Formula  Case  Theory  Remark  Result
gas-phase reaction Si(OCH3)3(CH2CH2CH3) + SiF(OH)(OSiH3)2 → Si(OCH3)2(CH2CH2CH3)(OSiF(OSiH3)2) + CH3OH  second reactant: a molecular model of a silanol beside a fluoride; surface modeled: silica  ωB97M-V//ωB97X-D3(BJ)  not checked against measurements  enthalpy of reaction at 298 K -38.0 kJ/mol; ΔG_rxn (100 °C, 1 bar) -17.1 kJ/mol; ΔG_rxn (200 °C, 1 bar) -11.9 kJ/mol; ΔG_rxn (300 °C, 1 bar) -6.8 kJ/mol; ΔG_rxn (400 °C, 1 bar) -1.7 kJ/mol
gas-phase reaction In(NEtMe)3 + H2S → In(NEtMe)2(SH) + HNEtMe  -  ωB97M-V//PBE0-D3(BJ)  not checked against measurements  reaction enthalpy at 298 K -82.7 kJ/mol; Gibbs free energy of reaction at 298 K and 1 bar -95 kJ/mol; Gibbs free energy of reaction at 500 K and 1 bar -104 kJ/mol; Gibbs free energy of reaction at 700 K and 1 bar -112 kJ/mol
formation of MoI3 and HI from MoI4 and a free H atom via gas-phase abstraction  -  PBE0-D3(BJ)//ωB97X-D3(BJ)  the same calculation in ωB97M-V missed its lab check on transition metals' reaction enthalpies  enthalpy of reaction at 298 K -65.2 kJ/mol
the gas-phase reaction ZrCp2Et2 → ZrCp2HEt + C2H4  -  PBE0-D3(BJ)  not checked against measurements  reaction enthalpy at 298 K 104.1 kJ/mol; molar reaction entropy Δ_rS_m at 298 K and 1 bar 148 J/(mol K)
gas-phase reaction Si(NEtMe)4 + HF → SiF(NEtMe)3 + HNEtMe  -  PBE0-D3(BJ)  not checked against measurements  reaction enthalpy at 298 K -87.3 kJ/mol; molar reaction entropy Δ_rS_m at 298 K and 1 bar 50 J/(mol K)
homogeneous gas reaction in which TaI5 and AlH(CH3)2 swap ligands to yield TaHI4 and Al(CH3)2I  -  CCSD(T)//ωB97X-D3(BJ)  not checked against measurements  enthalpy of reaction at 298 K -60.2 kJ/mol
gas-phase reaction ZrCp(NMe2)3 + HF → ZrCpF(NMe2)2 + HNMe2  -  r²SCAN-D4//PBE0-D3(BJ)  not checked against measurements  reaction enthalpy at 298 K -124.7 kJ/mol
gas-phase formation of SiHCl2NHNH2 and H2 from SiH2Cl2 and N2H4 by protonolysis  -  ωB97M-V//ωB97X-D3(BJ)  -  enthalpy of reaction at 298 K -65.5 kJ/mol; ΔG_rxn (100 °C, 1 bar) -52.7 kJ/mol; ΔG_rxn (200 °C, 1 bar) -49.7 kJ/mol; ΔG_rxn (300 °C, 1 bar) -47.1 kJ/mol; ΔG_rxn (400 °C, 1 bar) -44.8 kJ/mol
gas-phase reaction MoH2Cp2 + HOSiH2OSiH2OH → MoH(OSiH2OSiH2OH)Cp2 + H2  second reactant: a molecular model of a pair of neighbouring silanols; surface modeled: silica  PW6B95-D3(BJ)//ωB97X-D3(BJ)  not checked against measurements  enthalpy of reaction at 298 K -21.0 kJ/mol
the gas-phase reaction Al(CH3CH(CH3)O)(N(CH3)2)2 → AlH(N(CH3)2)2 + CH3C(CH3)O  -  PBE0-D3(BJ)  not checked against measurements  reaction enthalpy at 298 K 173.5 kJ/mol; ΔrS at 298 K, 1 bar 180 J/(mol K)
the gas-phase reaction Al(CH3CH(CH2)CH3)I2 → Al(CH3CHCH2)I2 + CH3  -  PBE0-D3(BJ)  not checked against measurements  reaction enthalpy at 298 K 312.5 kJ/mol; ΔrS at 298 K, 1 bar 169 J/(mol K)
gas-phase reaction SiH2I2 → SiI2 + H2  -  ωB97M(2)//PBE0-D3(BJ)  -  reaction enthalpy at 298 K 138.5 kJ/mol